r2SCAN+rVV10 gives a Cd(Sb) center (site 3 of 3) in Mo2Sb3 [C2/m, No. 12] (1 of 18 replaced) (remark: doubtful: the average over energy may be far from the value at the Fermi level itself, and can even change the other way) a mean density of states in a window of roughly ±0.4 eV centred on EF of 0.467 states/eV per atom.
r2SCAN+D3(BJ) predicts that LaCu2Bi2S2O4 [C2/m] has a mean density of states in a window of roughly ±0.4 eV centred on EF of 0.358 states/eV per atom.
HLE17 predicts that a Pb(In) center in L21 HfAu2In (1 of 8 replaced) has a mean density of states in a window of roughly ±0.4 eV centred on EF of 0.399 states/eV per atom.
vdW-DF-C09 predicts that ScZr2Au6 [C2/m, No. 12] has a mean density of states in a window of roughly ±0.4 eV centred on EF of 0.457 states/eV per atom.
HISS gives NbV3Mo2Si4 [Amm2] a mean density of states in a window of roughly ±0.4 eV centred on EF of 0.414 states/eV per atom and a ΔE_mix vs. P4/mbm Nb2MoSi2 and P4/mbm V2MoSi2 of 23.32 meV per atom.
HSE gives a Mo(Nb) center (site 3 of 3) in Nb5V [C2/m, No. 12] (1 of 20 replaced) a mean density of states in a window of roughly ±0.4 eV centred on EF of 1.060 states/eV per atom.
GGA-PBEsol predicts that Gd4PdGa12 [Im-3m, No. 229] has a mean density of states in a window of roughly ±0.4 eV centred on EF of 0.361 states/eV per atom and a largest on-site spin moment of 6.977 μB.
r²SCAN gives a neutral Pt(Al) center in Pt5AlSi [P4/mmm, No. 123] (periodic cell with 28 atoms) a mean density of states in a window of roughly ±0.4 eV centred on EF of 0.537 states/eV per atom.
OFR2 gives a neutral C(i) center in RuCoAl2 [Pmm2, No. 25] (periodic cell with 24 atoms) a mean density of states in a window of roughly ±0.4 eV centred on EF of 0.418 states/eV per atom.
LDA gives D019 MoIr3 a mean density of states in a window of roughly ±0.4 eV centred on EF of 0.629 states/eV per atom.
HSE predicts that a C(N) center (site 5 of 5) in Ga4Al2N5As [P3m1, No. 156] (1 of 15 replaced) has a mean density of states in a window of roughly ±0.4 eV centred on EF of 0.032 states/eV per atom.
AM05 gives CoGa5 [I4/mcm, No. 140] a mean density of states in a window of roughly ±0.4 eV centred on EF of 0.360 states/eV per atom.
BEEF-vdW predicts that a C(N) center (site 2 of 2) in Sc4ZnN3 [P6_3/mmc, No. 194] (with 5.56% carbon) has a mean density of states in a window of roughly ±0.4 eV centred on EF of 0.419 states/eV per atom.
LDA gives Ti2In2N [R-3m, No. 166] a mean density of states in a window of roughly ±0.4 eV centred on EF of 0.549 states/eV per atom.
HSEsol gives Zr2Ti6Si7Ge [Cm, No. 8] a mean density of states in a window of roughly ±0.4 eV centred on EF of 0.266 states/eV per atom.
HSE03 predicts that YMo3WCu3O12 [R-3, No. 148] has a mean density of states in a window of roughly ±0.4 eV centred on EF of 0.397 states/eV per atom.